crystal & system & theory & remark & ⁷¹Ga NMR quadrupolar coupling parameter C_Q [MHz] & quadrupole asymmetry parameter η \\
\hline
amorphous InGaZnO$_4$ with a low mass density of 5.53 g cm⁻³ & Ga atom (bonded to 4 O; 3.12 Å from the defect) at interstitial H (charge -1; as H on metal; nearest metals Ga at 1.6 Å, Zn at 1.7 Å, Ga at 3.1 Å, Ga at 3.1 Å and Ga at 3.1 Å) & r²SCAN & such values missed their lab check; a learned potential made the glass; usually not the lowest form at this charge & -19.4 & 0.37 \\